Simulation summary

Q: What does r2SCAN+rVV10 give for the reaction O-SiMe2(NMe2)* + N2O → O-SiMe(NMe2)(OMe)* + N2 (oxidant's insertion; following O-H* + SiMe2(NMe2)2 → O-SiMe2(NMe2)* + HNMe2; the grafted Si is bonded to one O of the surface) on α-cristobalite SiO2(101) with single silanols (one OH per surface Si) at 4.9 per nm² (1.63 nm² simulation cell)?
A: The R(Si-O) in the transition-state geometry, new bond is 1.88 Å, the R(C-O) in the transition-state geometry, new bond is 2.15 Å, the TS bond length of the Si–C bond that is cleaved is 2.00 Å, the TS bond length of the O–N bond that is cleaved is 1.53 Å and the lower bound on the magnitude of the imaginary frequency at the transition state is 797 cm^-1.

Task: estimate the r2SCAN+rVV10 result for the etch step (*Si)Si(OH)3 + H2O(g) → *SiH + Si(OH)4(g) (H2O breaking the last Si-Si back bond) on Si(111), with one H on each top Si atom (1.15 nm² cell) (remark: the reference surface relaxed to a lower form).
Answer: interatomic Si-O distance in the activated complex (bond made by the reaction) 1.81 Å, interatomic Si-H distance in the activated complex (bond made by the reaction) 2.48 Å, O-H separation at the saddle point (bond broken in the reaction) 0.99 Å, Si-Si distance at the transition state, a bond that the reaction breaks 3.08 Å and ν_imag of the transition state (lower bound) 144 cm^-1